Crystal, Space group, Case, Theory, Remark, Result
monoclinic ZrO2, P21/c, Si on Zr's site next to Ti on Zr's site, HSE06, the host may rearrange around Si_Zr–Ti_Zr(+2), magnetic moment (q = +2) 2 Bohr magnetons
monoclinic hafnium(IV) oxide, -, substitutional tin on the hafnium site, HSE06, -, magnetic moment (q = +1) 1 Bohr magnetons; magnetic moment (q = 0) 0 Bohr magnetons; magnetic moment (q = -2) 0 Bohr magnetons